First-principles data

Q: What does EV93 give for TlIn5S6 [P2_1/m, monoclinic]?
A: The theoretical widest gap near the Fermi level is 1.433 eV and the theoretical gap between filled and empty levels is 1.433 eV.

Task: estimate the SevenNet-l3i5 (machine-learned potential) result for AuCoS2 [P6_3/mmc, hexagonal].
Answer: energy of formation -0.36 eV/atom

Task: estimate the HSE06 result for the (110) surface of NiCu3 [P4/mmm] (5.3 Å film).
Answer: work function 4.61 eV

Q: What does PET-OMat-S (machine-learned potential) give for substitutional zinc on the silicon site (site 3 of 3) in Pd4GeSi3 [Pm, monoclinic] (1-in-12 replacement)?
A: The substitution energy is -0.17 eV.

Q: What does PBEsol give for copper metavanadate (CuV2O6) [P-1, triclinic]?
A: The volume is 12.7 Å³/atom.

Q: What does PET-MAD-S 1.6 (machine-learned potential) give for Cs2NH5 [Cm, monoclinic]?
A: The volume is 20.3 Å³/atom.

Q: What does r2SCAN give for Cs3K2AgBi2 [C2/m, monoclinic]?
A: The volume is 43.9 Å³/atom.

Q: What does HISS give for Mn3Ga4(0001) surface [R-3m, rhombohedral] (film thickness 13.0 Å)?
A: The net moment is 1.63 μB/atom.

Task: estimate the r2SCAN result for TaW5 [C2/m].
Answer: shortest distance between two atoms 2.721 Å

Q: What does PBEsol give for a neutral Pd vacancy in LaPdMnGe2 [I-4m2] (25-atom cell)?
A: The density of states within about 0.4 eV of the Fermi level is 0.613 states/eV per atom, the spin polarisation near the Fermi level is 0.06 %, the net spin moment of the cell is 17.84 μB and the largest spin moment on one atom is 3.451 μB.

Q: What does HSE06 give for a neutral zinc monovacancy in ZrAuZn4 [P6/mmm, hexagonal] (supercell of 36 atoms)?
A: The density of states within about 0.4 eV of the Fermi level is 0.334 states/eV per atom.

Task: estimate the PBEsol result for MgYAuAg(110) surface [F-43m, cubic] (film thickness 7.3 Å).
Answer: mean distance to the nearest neighbour 2.872 Å, distance between the film's outermost nuclei 4.963 Å and shortest distance between two atoms 2.806 Å